First-principles data

When the (11-20) surface of Zn2SSe (space group P3m1) (3.9 Å film) is calculated with HSE06@PBE, the conduction band minimum below the vacuum level is 3.01 eV.